First-principles data

[PBEsol] HfGeO4 (P-421m), (100) surface, 11.6 Å film: E_vac − E_VBM = 7.58 eV
[r²SCAN] Mo₂WPt₆CuNi₂ (#65): mean separation ⟨d⟩ between nickel and its 12 closest neighbors = 2.682 angstrom